DFT results

Formula  Symmetry  System  Method  Remark  Result
NiSi₂ (nickel disilicide)  Fm-3m  -  DFT (LDA)  -  mean density of states in a window of roughly ±0.2 eV centred on E_F 0.293 states/eV per atom; average band velocity magnitude at E_F 6.700 10⁵ m/s; shear modulus (VRH average) 54.33 GPa; Young's modulus (Voigt–Reuss–Hill average) 146.8 GPa; elastic stiffness c11 206.4 GPa; elastic stiffness c12 143.6 GPa
CuO (cupric oxide)  P6₃mc  -  DFT (r2SCAN)  -  mean density of states in a window of roughly ±0.2 eV centred on E_F 1.126 states/eV per atom; average band velocity magnitude at E_F 2.300 10⁵ m/s
TaW  Cmmm  -  DFT (r2SCAN)  -  mean density of states in a window of roughly ±0.2 eV centred on E_F 0.732 states/eV per atom; average band velocity magnitude at E_F 6.480 10⁵ m/s; shear modulus (VRH average) 72.84 GPa; Young's modulus (Voigt–Reuss–Hill average) 199.6 GPa; VRH Poisson's ratio 0.370; longitudinal wave velocity of the polycrystalline aggregate 4.431 km/s
PtSi (platinum silicide)  Pm-3m  at the lattice parameters of CoSi  RPBE  -  mean density of states in a window of roughly ±0.2 eV centred on E_F 0.224 states/eV per atom; average band velocity magnitude at E_F 11.73 10⁵ m/s; shear modulus (VRH average) 71.48 GPa; Young's modulus (Voigt–Reuss–Hill average) 206.8 GPa; elastic stiffness c11 651.1 GPa; elastic stiffness c12 640.7 GPa
TiCo₂Cu  P3m1  -  DFT-PBEsol  -  mean density of states in a window of roughly ±0.2 eV centred on E_F 0.955 states/eV per atom; average band velocity magnitude at E_F 2.443 10⁵ m/s; spin polarisation of the electronic states near the Fermi level -31.05 %; maximum spin magnetic moment on a single atom 1.581 Bohr magnetons
GaC  P6₃/mmc  -  LAK  -  mean density of states in a window of roughly ±0.2 eV centred on E_F 0.358 states/eV per atom
LiHgH₂  P4/mmm  at 10 gigapascals  DFT-PBEsol  -  mean density of states in a window of roughly ±0.2 eV centred on E_F 0.125 states/eV per atom
Hf₄N₃  I4/mmm  (001) in-plane biaxial strain of +0.5%  DFT (r2SCAN)  -  mean density of states in a window of roughly ±0.2 eV centred on E_F 0.431 states/eV per atom; energy difference ΔE with respect to the unstrained lattice 1.011 meV per atom; mean biaxial stress (tension positive) 2.364 GPa
RuNiAl₂  Cmmm  uniaxial strain ε = +1% along [100]  DFT (r2SCAN)  -  mean density of states in a window of roughly ±0.2 eV centred on E_F 0.220 states/eV per atom
PdPtSi₂  Pmn2₁  -  DFT-PBE  -  mean density of states in a window of roughly ±0.2 eV centred on E_F 0.260 states/eV per atom
HfMo₂N₃  P-3m1  -  DFT-PBE  -  mean density of states in a window of roughly ±0.2 eV centred on E_F 0.525 states/eV per atom
ordered HfS₀.₅SeTe₀.₅  P3m1  shear strain of +3.38% between the [11-20] and [0001] directions  r2SCAN+rVV10  doubtful  mean density of states in a window of roughly ±0.2 eV centred on E_F 0.119 states/eV per atom
TiVC2  R-3m  -  DFT-PBE  -  mean density of states in a window of roughly ±0.2 eV centred on E_F 0.424 states/eV per atom; average band velocity magnitude at E_F 4.044 10⁵ m/s
Zr5CN4  C2/m  -  LAK  -  mean density of states in a window of roughly ±0.2 eV centred on E_F 0.291 states/eV per atom
Cu₅NiSn₂  Pmm2  uniaxial strain ε = +0.8% along [010]  DFT (LDA)  -  mean density of states in a window of roughly ±0.2 eV centred on E_F 0.350 states/eV per atom
TiPt₃Si₄  Pm  at 6 gigapascals  LAK  -  mean density of states in a window of roughly ±0.2 eV centred on E_F 0.485 states/eV per atom
Mg₆SnSb  Amm2  -  DFT-PBEsol  doubtful  mean density of states in a window of roughly ±0.2 eV centred on E_F 0.419 states/eV per atom
Cr₂PtSe₂Te₄  P3m1  -  DFT-PBEsol  -  mean density of states in a window of roughly ±0.2 eV centred on E_F 0.429 states/eV per atom; spin polarisation of the electronic states near the Fermi level 41.30 %; maximum spin magnetic moment on a single atom 2.720 Bohr magnetons
TaS₂ (tantalum disulfide)  -  sheet, biaxial in-plane strain ε = +2.4%  DFT (r2SCAN)  -  mean density of states in a window of roughly ±0.2 eV centred on E_F 0.794 states/eV per atom; energy difference ΔE with respect to the unstrained lattice 18.33 meV per atom; average in-plane stress (tensile positive) 3.739 N/m
L12 Au₃Ag  Pm-3m  -  revPBE  doubtful  mean density of states in a window of roughly ±0.2 eV centred on E_F 0.261 states/eV per atom; average band velocity magnitude at E_F 10.18 10⁵ m/s
NbTi2O6  C222  -  DFT-PBE  -  mean density of states in a window of roughly ±0.2 eV centred on E_F 0.466 states/eV per atom; spin polarisation of the electronic states near the Fermi level 61.20 %; maximum spin magnetic moment on a single atom 0.213 Bohr magnetons
ordered TiS₁.₅Se₀.₅  P3m1  -  rev-vdW-DF2  -  mean density of states in a window of roughly ±0.2 eV centred on E_F 0.213 states/eV per atom
CsYNi4As4  C2/m  -  rSCAN  -  mean density of states in a window of roughly ±0.2 eV centred on E_F 0.589 states/eV per atom
NbSnS₂Se₂  P3m1  -  vdW-DF-cx  -  mean density of states in a window of roughly ±0.2 eV centred on E_F 0.418 states/eV per atom
PbSi₂CGe₂  P3m1  -  RPBE  -  mean density of states in a window of roughly ±0.2 eV centred on E_F 0.271 states/eV per atom
PtNiSi  F-43m  -  DFT (r2SCAN)  -  mean density of states in a window of roughly ±0.2 eV centred on E_F 0.498 states/eV per atom; average band velocity magnitude at E_F 5.768 10⁵ m/s
HfSi (hafnium monosilicide)  Cmmm  -  DFT-PBE  -  mean density of states in a window of roughly ±0.2 eV centred on E_F 0.422 states/eV per atom
PbSi₄C₃Ge₂  R3m  -  rev-vdW-DF2  -  mean density of states in a window of roughly ±0.2 eV centred on E_F 0.182 states/eV per atom
ordered Al₀.₅Ga₀.₅  Pnma  -  DFT (r2SCAN)  doubtful  mean density of states in a window of roughly ±0.2 eV centred on E_F 0.307 states/eV per atom
B20 PtAl  P213  at 12 GPa  rSCAN  doubtful  mean density of states in a window of roughly ±0.2 eV centred on E_F 0.140 states/eV per atom
Pd₃Sn  P-6m2  (0001) in-plane biaxial strain of +2.4%  revTPSS  -  mean density of states in a window of roughly ±0.2 eV centred on E_F 0.678 states/eV per atom; average band velocity magnitude at E_F 3.984 10⁵ m/s
HfIr₂NiSi₄  Pm  -  PW91  -  mean density of states in a window of roughly ±0.2 eV centred on E_F 0.513 states/eV per atom